DFT results

Crystal  Space group  System  Functional  Remark  Result
aq. reaction yielding H₂O + Si(OSiH₃)₃(OS(O)₂(OH)) from H₂SO₄ + Si(OH)(OSiH₃)₃  -  1 molar in pure water, molecules treated as undissociated, explicit solvent omitted  r2SCAN-D4/SMD//B3LYP-D4  checked against only a few measurements  Gibbs free energy of reaction at 25 °C 20.7 kJ mol⁻¹
equilibrium in water between reactants [WO₃(OH)]⁻ + H₄SiO₄ and products [WO₃(H₃SiO₄)]⁻ + H₂O  -  ligand, in any protonation state: silicate  ωB97M-V/C-PCM//B3LYP-D4 with no outer waters  not checked against measurements, and ωB97M-V/SMD's mean absolute error on binding constants is 8.1 log units  common logarithm of the reaction equilibrium constant at 25 °C 1.1
reaction Ru(EtCp)(dmpd)* → Ru(cyclo[C(CHCH3)CHCHCHCH])(dmpd)* + H* on Ru(0001) precovered with 7.5 O per nm²  -  1.59 nm² cell, dmpd: 2,4-dimethylpentadienyl  rev-vdW-DF2  this method missed its lab check on clean surfaces' barriers; the barrier may be too high, as the path starts above the reactants' lowest state; any barrier to entering the layer is left out  ETS − E(gas-phase reactant) -0.61 eV
CH₃NH₂ on Si-terminated HfSi(210) (b < c < a setting)  -  -  detailed balance with unit sticking on rev-vdW-DF2  this method missed its lab check on binding energies  common logarithm of the desorption rate coefficient k_des in s⁻¹ at 200 °C 1.5; common logarithm of the desorption rate coefficient k_des in s⁻¹ at 300 °C 4.0; common logarithm of the desorption rate coefficient k_des in s⁻¹ at 400 °C 5.8
IGZO (InGaZnO₄)  P2/m  (Al_Ga + Hᵢ) complex, Ga and Zn ordered in rows, charge +1, C1 but nearly Cs symmetry, local vibrational mode: the highest of 4, mainly a stretch of O-H  r2SCAN  -  deuterium isotopic shift Δν in the harmonic approximation (D substituted for the defect H) -1004.0 1/cm; H/D wavenumber ratio in the harmonic approximation on deuteration of the defect 1.377; change in harmonic vibrational frequency on ¹⁸O labelling of one ¹⁶O lying 0.97 Å from the H of the defect -10.8 1/cm
column-ordered Sc-substituted AlN (16.7% of cations, whole columns along c) in the layered hexagonal structure with the buckling fixed at zero  -  no applied stress or strain, modeled with an Al₄₀Sc₈N₄₈ cell  r2SCAN  not checked against measurements  total energy relative to the wurtzite structure 176.0 meV per formula unit
carbon (C)  Fd3̄m  (Al_C + O_C) complex, charge-state-specific ground-state geometry  HSE06  -  hydrostatic strain-induced shift in formation energy for charge state q = +1 at ΔV/V = -1.5%, with EF at the valence band maximum 466 meV; hydrostatic strain-induced shift in formation energy for charge state q = +1 at ΔV/V = +1.5%, with EF at the valence band maximum -458 meV; formation energy relative to the unstrained crystal at -2% biaxial strain in the (001) plane, most stable orientation, defect charge +1, Fermi energy at the valence band edge 1206 meV; formation energy relative to the unstrained crystal at +2% biaxial strain in the (001) plane, most stable orientation, defect charge +1, Fermi energy at the valence band edge -852 meV; change in defect formation energy at -1% strain under uniaxial stress along [110] for charge state +1, most favorable orientation, Fermi level at the VBM 278 meV; change in defect formation energy at +1% strain under uniaxial stress along [110] for charge state +1, most favorable orientation, Fermi level at the VBM -250 meV
bare TiN(100)  -  reaction Ru(EtCp)2 → C14H17Ru* + H* (by C-H scission, on the surface's metal atoms; Ru(EtCp)2 = bis(ethylcyclopentadienyl)ruthenium) at a full inhibitor layer of butanethiol (bound by BuSH → C4H9S* + ½ H2; 5.6 per nm²), 1.78 nm² cell  rev-vdW-DF2//r2SCAN+rVV10  not checked against measurements; from a constrained structure, not a true saddle; its electronic state is in doubt; the inhibitors move aside, over an unknown barrier; the reference layer relaxed to a lower form  activation barrier relative to the adsorbed state 4.35 eV